Calculated properties

Calculations on K2NaVS4 (Pmn21) with r²SCAN+rVV10 yield an energy separation ΔE to the next valence band of 0.00 eV. With DFT (r2SCAN), we obtain for Ta₆Ba₃Si₄O₂₆ (P6̄2m) an energy separation ΔE to the next valence band of 0.00 eV. With DFT (r2SCAN), we obtain for YCdIO6 (P-31c) an energy separation ΔE to the next valence band of 0.00 eV. With r²SCAN+rVV10, we obtain for PbS2 (Pa-3) an energy separation ΔE to the next valence band of 0.00 eV. With DFT (r2SCAN), we obtain for Ca2GeP2 (Cmc21) an energy separation ΔE to the next valence band of 0.70 eV. With r²SCAN+rVV10, we obtain for PbSrSiS₄ (P2₁/m) an energy separation ΔE to the next valence band of 0.00 eV. Calculations on Ge₄As₂Te₇ (R3̄m) with r²SCAN+rVV10 yield an energy separation ΔE to the next valence band of 0.31 eV. Calculations on ThAg₂Ba₂Se₅ (C2/m) with r²SCAN+rVV10 yield an energy separation ΔE to the next valence band of 0.09 eV. With r²SCAN+rVV10, we obtain for C₁₅H₂₀Cl₂SiZr (P1̄) an energy separation ΔE to the next valence band of 0.00 eV. Calculations on GaTe (R3m) with r²SCAN+rVV10 yield an energy separation ΔE to the next valence band of 0.99 eV. Calculations on BiSb₃S₆ (P2₁/m) with r²SCAN+rVV10 yield an energy separation ΔE to the next valence band of 0.17 eV. Calculations on AlAg₂BO₄ (I4̄) with DFT (r2SCAN) yield an energy separation ΔE to the next valence band of 0.14 eV.